Computed values

crystal, case, method, remark, result
"initially bare Ir(100), after adsorbing 3.4 Br per nm²", "reaction 1/2 Br2(g) → Br(surface), 1.18 nm² cell", RPBE//r²SCAN+rVV10, r2SCAN+rVV10 missed its lab check, mean reaction energy (from zero up to this coverage) -1.48 eV; mean reaction energy (from 0.9 per nm² up to this coverage) -1.49 eV
"rearranged, otherwise bare β-Si3N4(0001) slab with Cl adatoms at an areal density of 4.0 nm⁻²", "reaction Cl(g) → Cl(surface), 1.50 nm² cell", r²SCAN+rVV10, "not checked against measurements; a rebuilt layer, which a real surface needn't reach; its edge-sharing tetrahedra may be unusually reactive", mean reaction energy (from zero up to this coverage) -3.83 eV
"silver (111) surface, bare before adsorption, with 4.6 × 10¹⁴ S atoms/cm² adsorbed", "reaction H2S(g) → S(surface) + H2(g), 0.86 nm² cell", RPBE//r²SCAN+rVV10, "r2SCAN+rVV10 missed its lab check; a rebuilt layer, which a real surface needn't reach", mean reaction energy (from zero up to this coverage) 0.02 eV
"O/H-Ge(110) (one H atop every surface Ge, 26.5 O per nm²)", "reaction H2O(g) → O(surface) + H2(g), 1.36 nm² cell", r²SCAN+rVV10, "this method missed its lab check on metals; a rebuilt layer, which a real surface needn't reach", mean reaction energy (from zero up to this coverage) -0.16 eV
"Cl-covered GaN(10-10) at a coverage of 4.1 Cl atoms/nm², starting from the clean surface", "reaction Cl(g) → Cl(surface), 0.99 nm² cell", RPBE//r²SCAN+rVV10, not checked against measurements, mean reaction energy (from zero up to this coverage) -2.39 eV
"reconstructed hydroxylated tetragonal SrTiO3(001), SrO-terminated, with OH bridging two Sr and lattice OH, after replacing 0.8 OH per nm² by F", "reaction OH(surface) + HF(g) → F(surface) + H2O(g), 1.21 nm² cell", HSE06//r²SCAN+rVV10, not checked against measurements, mean reaction energy (from zero up to this coverage) -0.81 eV
"ruthenium (10-10) surface, bare before adsorption, with 26.2 × 10¹⁴ H atoms/cm² adsorbed", "reaction H(g) → H(surface), 0.92 nm² cell", rev-vdW-DF2//r²SCAN+rVV10, r2SCAN+rVV10 missed its lab check; r2SCAN+rVV10's magnetism here may be an artefact, mean reaction energy (from zero up to this coverage) -2.73 eV
"initially adsorbate-free p(2×2) buckled-dimer Si0.5Ge0.5(100), bearing 1.6 adsorbed O atoms per nm²", "reaction O(g) → O(surface), 1.23 nm² cell", rev-vdW-DF2//r²SCAN+rVV10, "r2SCAN+rVV10 missed its lab check on metals; a rebuilt layer, which a real surface needn't reach; one random arrangement of the alloy", mean reaction energy (from zero up to this coverage) -6.78 eV
"N-covered Si(100) at 1.7 N atoms/nm², starting from the clean p(2×2) buckled-dimer surface", "reaction 1/2 N2(g) → N(surface), 1.18 nm² cell", HSE06//r²SCAN+rVV10, "r2SCAN+rVV10 missed its lab check on metals; a rebuilt layer, which a real surface needn't reach", mean reaction energy (from zero up to this coverage) -1.06 eV
4H-SiC(0001)–H (one H per topmost Si) after Cl substitution at 9.2 sites per nm², "reaction H(surface) + HCl(g) → Cl(surface) + H2(g), 0.98 nm² cell", rev-vdW-DF2//r²SCAN+rVV10, "r2SCAN+rVV10 missed its lab check on metals; a rebuilt layer, which a real surface needn't reach; on the hexagonally stacked one of this polytype's two terraces", mean reaction energy (from zero up to this coverage) -0.65 eV; mean reaction energy (from 6.1 per nm² up to this coverage) -0.31 eV
surface obtained from the bare (111) face of bixbyite-structured Y2O3 by exchanging 1.5 O per nm² for 2 Br apiece, "reaction O(surface) + 2 HBr(g) → 2 Br(surface) + H2O(g), 1.94 nm² cell", RPBE//r²SCAN+rVV10, not checked against measurements, mean reaction energy (from zero up to this coverage) -2.84 eV; mean reaction energy (from 0.5 per nm² up to this coverage) -2.76 eV
"hydroxylated rutile SnO2(110), with 4.7 terminal OH and 4.7 bridging OH per nm², after replacing 2.3 OH per nm² by Br", "reaction OH(surface) + HBr(g) → Br(surface) + H2O(g), 1.29 nm² cell", RPBE//r²SCAN+rVV10, not checked against measurements; sensitive to the slab's thickness, mean reaction energy (from zero up to this coverage) -0.31 eV; mean reaction energy (from 0.8 per nm² up to this coverage) -0.29 eV